{"compound": "Ge₂SnF₈", "space_group": "C2/m", "system": "sheet, 1-layer slab", "method": "r²SCAN+rVV10+SOC", "cleavage energy [J/m²]": 0.2}
{"compound": "LiCN₄H₂O", "space_group": "P1̄", "system": "sheet, 1-layer slab", "method": "HSE06+D3", "cleavage energy [J/m²]": 0.7}
{"compound": "ScBr₃", "space_group": "R3̄", "system": "sheet, 3-layer", "method": "HSE06+D3", "remark": "doubtful: the cell may not be fully relaxed", "cleavage energy [J/m²]": 0.1}
{"compound": "ZrICl", "space_group": "C2/m", "system": "sheet, 2-layer", "method": "HSE06+D3", "cleavage energy [J/m²]": 0.2}